Calculated properties

According to HSE06, MgCa2Pt2 (Immm) has a computed band gap of 0.0 eV.
According to PBEsol, BeZn$_{4}$SeTe$_{4}$ (Imm2) has a V/N of 26 Å3/atom.
According to PBEsol, Sn$_{4}$Ge$_{2}$SeS$_{5}$ (Cm) has a V/N of 23 Å3/atom.
According to r2SCAN, V$_{2}$CAl (R-3m) (on the lattice of V2CSn) has a D(E) averaged from about 0.2 eV below to about 0.2 eV above E$_{F}$ of 0.879 states/eV per atom, a mean magnitude of the group velocity on the Fermi surface of 2.697 10⁵ m/s, a free-carrier plasma energy averaged over all directions of 3.936 eV, an intraband plasma frequency ω$_{p}$ (E ∥ ab) of 3.983 eV, a c-axis Drude plasma frequency of 3.840 eV and a direction-averaged ρλ of 10.56 10⁻¹⁶ Ω m².
At the rVV10 level, VPb$_{2}$I$_{6}$ (C2/m) shows a V/N of 40 Å3/atom.
At the BEEF-vdW level, NbVMo$_{2}$ (Imm2) shows a D(E) averaged from about 0.2 eV below to about 0.2 eV above E$_{F}$ of 0.702 states/eV per atom and a mean magnitude of the group velocity on the Fermi surface of 5.279 10⁵ m/s.
At the r2SCAN level, Hf$_{4}$Si$_{2}$CN (P-3m1) shows a ρ$_{calc}$ of 10.94 g/cm³, an average nearest-neighbor distance of 2.389 Å, a unit-cell edge length a of 3.238 Å, a unit-cell parameter c of 13.30 Å and an average nearest-neighbor distance at the 3-coordinate Hf site of 2.261 Å.
According to r2SCAN, vacancy-ordered double perovskite Rb2SnCl6 (Fm-3m) has a unit-cell edge length a of 10.15 Å, a ρ$_{calc}$ of 3.186 g/cm³ and an average nearest-neighbor distance of 2.701 Å. Experimentally, Rb2SnCl6 (Fm-3m) has a = 10.12 Å (K2PtCl6 type (J11)).
At the HSE06 level, TaNb$_{2}$Ti$_{2}$Mo (Cmmm) shows a V/N of 17 Å3/atom.
At the r2SCAN+D3(BJ) level, CF-type CaAl$_{2}$O$_{4}$ shows a lowest zone-centre optic mode frequency (negative when imaginary) of 150.5 cm-1, a ⟨ε$_{∞}$⟩ of 3.333 and a direction-averaged n(0) of 1.825. As measured, CaAl2O4 (P21/c) has a refractive index of 1.643 (at 589 nm).
According to PET-OMat-S (machine-learned potential), RuCuAl (I4mm) has a V/N of 13 Å3/atom.
At the PET-MAD-S 1.6 (machine-learned potential) level, Zr$_{2}$AgGa (P4/mmm) shows an E$_{f}$ of -0.3 eV atom⁻¹.
According to PBEsol, CaAgZn$_{2}$ (R-3m) has a D(E) averaged from about 0.2 eV below to about 0.2 eV above E$_{F}$ of 0.447 states/eV per atom, a mean magnitude of the group velocity on the Fermi surface of 7.764 10⁵ m/s, an isotropic shear modulus μ (Hill approximation) of 20.94 GPa, a Hill-averaged Young's modulus of 54.64 GPa, a C11 of 123.2 GPa and a C12 of 57.17 GPa.
At the LDA level, RuPdNi$_{2}$ (P4/mmm) shows an E$_{f}$ of 0.2 eV atom⁻¹.
At the OFR2 level, Sc2PBi (P63/mmc) shows a D(E) averaged from about 0.2 eV below to about 0.2 eV above E$_{F}$ of 0.475 states/eV per atom.
According to r2SCAN+D3(BJ), TaSnS$_{3}$Te (P3m1) has a lowest zone-centre optic mode frequency (negative when imaginary) of 12.91 cm-1.